Simulation summary

compound; case; functional; WBI of the Si–N bond to the leaving group; partial charge on the central Si from IAO population analysis [e]; IAO atomic charge on the departing N atom [e]; Wiberg index of the developing Si···O bond
TS3 for NH3-assisted Si–N hydrolysis of Si(NH2)F2-NHSiH3 (Si3N4 cluster model) in water; "3 further explicit waters, etchant at 1 mol/L, associative path; at this point: Si-O forms"; ωB97M-V/SMD//B3LYP-D4; 0.73; 1.89; -1.21; 0.07